First-principles data

DD-RSH-CAM run on RbAlC₂O₆ in R3̄, #148, Co substituting for Al, substituted fraction x = 1/4 finished: calculated HOMO-LUMO gap = 7.671 eV, total spin magnetic moment of the cell = 4 Bohr magnetons, maximum spin magnetic moment on a single atom = 3.557 Bohr magnetons